First-principles data

With r2SCAN, we obtain for LaNb2O6 (Pmma) a formation energy of -3.20 eV per atom.
With r2SCAN, we obtain for Cu4Mg2HfTiO8 (C2/c) a formation energy of -2.25 eV per atom.
Calculations on Cu3Cd2Zn (P6_3/mmc) with r2SCAN yield a formation energy of -0.05 eV per atom.
Calculations on Pt7Al3O6 (R-3m) with r2SCAN yield a formation energy of -1.61 eV per atom.
Calculations on BeZn8As6 (Cmm2) with r2SCAN yield a formation energy of -0.19 eV per atom.
Calculations on Sr4Dy2NiGa2O11 (C2/m) with r2SCAN yield a formation energy of -2.83 eV per atom.
Calculations on Ca4Ti5N9 (C2/m) with r2SCAN yield a formation energy of -1.64 eV per atom.
With r2SCAN, we obtain for CoHf2NbS6 (R-3) a formation energy of -1.39 eV per atom.
With r2SCAN, we obtain for KBa3Ca12Nb16O48 (Fm-3) a formation energy of -3.05 eV per atom.
With r2SCAN+rVV10, we obtain for Na2ZnSnO4 (I-4) a formation energy of -1.75 eV per atom.
Calculations on Pd3SnO8 (P2/m) with r2SCAN yield a formation energy of -0.76 eV per atom.
With HSE06+D3, we obtain for palladium phosphide sulfide (Pbcn) a formation energy of -0.56 eV per atom.